Calculated properties

antipolar orthorhombic (Pbca) Hf0.5Zr0.5O2 with Ca on 3.12% of the cation sites and W on 3.12% of the cation sites, stress-free, one quasi-random Hf15Zr15CaWO64 cell by HSE06 on r²SCAN+rVV10 geometries (remark: not checked against measurements) → energy relative to the polar Pca21 phase -9.8 meV per formula unit
CH2CHCH2-precovered Ru(0001) (2.9 CH2CHCH2 per nm²) with adsorbed H2, slab area 1.02 × 10⁻¹⁴ cm² per cell by RPBE//rev-vdW-DF2 (remark: the same calculation in rev-vdW-DF2 missed its lab check on clean surfaces; it may split as it lands) → change in adsorption energy from the clean surface (positive if weaker) 0.17 eV
ZrC (Fm-3m), Pd interstitial by r²SCAN (remark: not checked against measurements; it pushes an atom of C off its site) → solution energy (against bulk Pd) 5.92 eV
monoclinic HfO2, Sc–W defect pair (Sc_Hf–W_Hf), charge +2, spin 1/2, about C1 symmetry, nucleus: Sc with 7 O at 2.09 to 2.30 Å, part of the defect, 2.18 Å from the atom with the most spin by DD-PBE0 on HSE06 geometries → net spin on the atom (in its Voronoi cell) -0.007 electrons
t-phase Hf0.75Zr0.25O2 (space group P42/nmc) with 3.12 cation% Ti, fully relaxed Hf23Zr8TiO64 supercell, one special quasi-random structure by r²SCAN+rVV10 → mean Born effective charge of Ti 4.97 e, mean Born effective charge of Hf 5.31 e, mean Born effective charge of Zr 5.40 e, mean Born effective charge of O -2.66 e
zinc blende GaP, Nb dopant on a Ga site, global-minimum configuration found for each charge state by HSE06 (remark: not checked against measurements) → transition level above valence band (+1/0) 0.52 eV, pressure coefficient of the transition level's height above the valence band (+1/0) -5 meV/GPa, pressure coefficient of the transition level's depth below the conduction band (+1/0) -15 meV/GPa
bulk CuO (P21/c), etch reaction CuO(s) + 2 HCl(g) + PMe3(g) → CuCl2(PMe3)(g) + H2O(g) by rev-vdW-DF2//r²SCAN+rVV10 (remark: only r2SCAN+rVV10 has a lab check's verdict; r2SCAN+rVV10 distorts this crystal's cell) → overall reaction energy per atom removed -1.39 eV
4H-SiC (P63mc), vanadium (V, which isn't a vacancy) on Si's site next to interstitial C, 4H polytype, charge +1, spin 1, on the quasi-cubic site of Si, about C3v symmetry, nucleus: C with 3 Si at 1.85 to 1.86 Å and 1 V at 1.97 Å, 1.97 Å from the atom with the most spin, mean of 3 alike by r²SCAN on HSE06 geometries (remark: the ground state is unsure) → net spin on the atom (in its Voronoi cell) 0.077 electrons
non-crystalline In-Zn oxide of metal composition In:Zn = 1:2, O atom (bonded to 2 In and 2 Zn; 3.63 Å from the defect) at an O vacancy (charge +2; the missing O was bonded to 4 Zn; nearest metals Zn at 2.0 Å, Zn at 2.4 Å, Zn at 2.8 Å, Zn at 2.8 Å and Zn at 3.1 Å) by HSE06 on r²SCAN geometries (remark: such values missed their lab check; a learned potential made the glass; includes a lasting rearrangement of the glass) → quadrupole coupling C_Q of ¹⁷O 1.31 MHz
zircon-type HfSiO4, Er dopant on a Si site, chemical potentials referenced to the elemental phases by r²SCAN with HSE06 band edges (remark: not converged with the cell's size; the guest's 4f shell is frozen; not checked against measurements) → formation energy with Fermi level in mid gap 2.78 eV, most stable charge with Fermi level in mid gap -1 e
stack of HfO2 (monoclinic, (010) orientation) between TiN(001) electrodes with its oxygen content raised by 3.7 atoms/nm², O atom (bonded to 3 Hf at 2.01 to 2.15 Å; 2.7 Å from the defect's centre; 4.3 Å into the monoclinic HfO2(010) from the electrode's outer plane) at N on O's site (2.1 Å into the monoclinic HfO2(010) from the electrode's outer plane) in a stack by r²SCAN (remark: one small model of the interface) → Bader charge of O (ground state) -1.31 e, gain of electrons on the atom with a core hole (in the bands within about 1 eV of the Fermi level) 0.00
amorphous phase of In-Ga-Zn-O with 1:1:4 cation stoichiometry, Ga atom (bonded to 4 O; 3.29 Å from the defect) at interstitial H (charge +1; as a hydroxyl; nearest metals Zn at 2.3 Å, Ga at 2.4 Å, Zn at 2.5 Å, Ga at 2.6 Å and Zn at 3.1 Å) by LAK on r²SCAN geometries (remark: such values missed their lab check; a learned potential made the glass; includes a lasting rearrangement of the glass) → quadrupole coupling C_Q of ⁷¹Ga 11.4 MHz